Calculated properties

Calculations on a surface O atom (bonded to 2 Hf, and to Hf of the adsorbate; 0.2 Å above the adsorbate-free surface's top heavy atom) beside intact adsorbed HfCl4 on bare m-HfO2(001) surface (adsorbed at a surface density of 0.95 × 10¹⁴ per cm²) with r²SCAN+rVV10 (remark: the surface is metastable, as it has a lower form; partly dissociated, with a bond stretched by over 18%; a bond of the surface opens) yield a shortest O–Hf bond length of 2.07 angstrom, an O-Hf bond length (max) of 2.13 angstrom and a surface–adsorbate O–Hf bond length of 1.98 angstrom.